Computed values

r2SCAN predicts that Ba2Ag4In5 in Fmmm has a bulk modulus of 49 GPa.